hexagonal lanthanum sesquioxide, hafnium–oxygen complex (Hf_La–O_i), charge +2, spin 1/2, about C1 symmetry, nucleus: Hf with 6 O at 2.05 to 2.27 Å, part of the defect, 3.2 Å from the atom with the most spin / DD-PBE0 on HSE06 geometries (remark: the isotropic part lacks core polarization) / ¹⁷⁷Hf Fermi contact hyperfine interaction: -10.2 MHz / dipolar ¹⁷⁷Hf hyperfine coupling constant T (A∥ = a_iso + 2T): -0.36 MHz
a 2-atom Mo cluster on bare InP(110), lowest form found, including any reaction with the surface / r2SCAN+rVV10 (remark: this method missed its lab check; an atom lies within the surface; the lowest form lies wholly beneath the top layer; it reacts with the surface, and a lower structure may well be missing) / energy gain per atom on clustering of isolated adatoms (positive if clustering is favorable): 0.65 eV / per-atom energy with the bulk metal as zero: 1.64 eV / cohesive energy per atom of the adsorbed cluster, including its bonding to the surface, vs. free atoms (positive = bound): 4.35 eV
amorphous mixed oxide of indium, gallium and zinc in the atomic proportions 2:1:3, O atom (of a hydroxyl; neighbours Zn at 1.89 Å (which has 4 O), Zn at 2.04 Å (5 O), In at 2.30 Å (6 O); H at 0.970 Å; 0.97 Å from the defect) at interstitial H (charge +1; as a hydroxyl; nearest metals Zn at 2.3 Å, Zn at 2.4 Å, Ga at 2.5 Å, In at 2.9 Å and In at 2.9 Å), broadening width 1 eV, energies corrected to reproduce the experimental peak in ZnO / r2SCAN with half a core hole (remark: such values missed their lab check; a learned potential made the glass) / oxygen K-edge photoabsorption onset (defined by σ reaching 0.25 Mb): 534.34 eV / intensity-weighted mean energy of the O K-edge absorption (528–548 eV): 540.42 eV / position of the 1st of 4 absorption peaks at the O K edge: 536.5 eV / O K-edge XAS peak position (peak 2 of 4): 539.5 eV / position of the 3rd of 4 oxygen K-edge X-ray absorption peaks: 542.1 eV / O K-edge XAS peak position (4th of 4 peaks): 545.3 eV
Zr diffusion along the Σ5 (310)[001] symmetric tilt grain boundary in bcc Mo / r²SCAN (remark: this method missed its lab check) / Zr_Mo–V_Mo pair migration barrier along [001]: 2.43 eV / Zr_Mo–V_Mo pair migration barrier along [1-30]: 2.71 eV
transition state of the gas-phase ligand exchange MoH2Cp2 + Al(N(CH3)2)3 → MoH(N(CH3)2)Cp2 + AlH(N(CH3)2)2, on the singlet potential energy surface / ωB97X-D3(BJ) / unsigned imaginary frequency ν_i: 449 1/cm / r(Mo–Al) for the extra bond linking the two reactants: 3.27 Å / Mayer bond order for the additional inter-reactant Mo-Al bond: 0.18 / Hirshfeld group charge Q of the atoms originating from the first reactant: 0.38 e
gaseous BBr2GeH2Br / ωB97X-D3(BJ) / net dipole moment: 1.73 D
SiH2Cl2 adsorbate on delta-Ni2Si(100) indexed with b < a < c, Ni termination, precovered with Cl at 5.7 nm⁻², slab area 1.05 × 10⁻¹⁴ cm² per cell / r2SCAN+rVV10//rev-vdW-DF2 (remark: the same calculation in rev-vdW-DF2 missed its lab check on clean surfaces; the layer rearranges into a higher form than its reference, and a lower one may exist; it may split as it lands) / change in adsorbate binding energy from the clean surface (positive = weakened, negative = strengthened): 0.55 eV
(OH + H)/Ge(100)-(2×1) (one pair per dimer, all OH on one side of the row), surface Ge atom (bonded to H and 2 Ge, and to N of the adsorbate; 1.7 Å below the adsorbate-free surface's top heavy atom) beside reacted NF3 (split into F2N (on Ge) and F (on Ge)), surface coverage 0.78 nm⁻² / HSE06 ΔSCF on r2SCAN+rVV10 geometries (remark: a 3p hole stands in for the 3d one; other products may be lower) / Ge 3d5/2 core-level binding energy (CLBE, from the surface's pre-adsorption vacuum level, aligned to one measured peak): 34.78 eV / germanium 3d5/2 core-electron binding energy shift (ΔCEBE) from the same level in the substrate: 0.82 eV